zinc aluminum telluride [P-42m], indium substitutional on aluminum, 1 in every 8 substituted by vdW-DF-cx (remark: doubtful: it includes the strain energy of another functional's geometry) → substitutional energy 0.4 eV
Ti2MoAl, (110) film, about 14 Å thick by r²SCAN → near-Fermi-level density of states (DOS, window half-width ≈ 0.2 eV) 0.872 states/eV per atom
YScO3 [Pnma], Sr substituting for Sc, 1 in 8 by DD-RSH-CAM → calculated maximum gap around the Fermi energy 3.833 eV, calculated HOMO-LUMO gap 3.594 eV, total spin moment ms of the cell 1 μ_B, highest spin moment of any atom 0.774 μ_B [experiment: YScO3 (amorphous): band gap 6.0 eV (film)]
Si7C [Pm], P substituting for Si (site 5 of 7), 3.57% P by GFN1-xTB (tight binding) → near-Fermi-level density of states (DOS, window half-width ≈ 0.4 eV) 0.229 states/eV per atom
Sc2N [P63mc], (11-20)-oriented surface, film thickness 4.8 Å by r²SCAN → near-Fermi-level density of states (DOS, window half-width ≈ 0.2 eV) 1.288 states/eV per atom
Cd3ZnS4 [P3m1], neutral vacant cadmium site (site 1 of 6), 48-atom supercell by r²SCAN (remark: doubtful: the moment doesn't fit the electron count, so bands are partly filled on this k-mesh) → total spin moment ms of the cell 0.749 μ_B, highest spin moment of any atom 0.148 μ_B
La4Ni3CO7 [Immm], long dopant–dopant distance by r²SCAN (remark: doubtful) → total spin moment ms of the cell 5.106 μ_B
Mg3Y2Si3N8 [Pm], neutral Y interstitial, 32-atom cell, from the pure elements by r²SCAN → formation energy E_f 2.7 eV